Calculated properties

free-standing HfO2 slab (parent phase: polar orthorhombic Pca21, orientation: (111), cation layers: 6), polar axis ∥ c, per 1×2 cell of 90 Å²: 2 OH⁻ on the positive face, 2 H⁺ on the negative face, 2 Y-for-Hf substitutions, 1 O vacancy, with Y in the surface cation layer at the positive end of the polarization
functional: PBEsol on r2SCAN+rVV10 geometries
remark: the same calculation in r2SCAN+rVV10 missed its lab check
segregation energy from the film's middle (negative if favorable): -1.607 eV per Y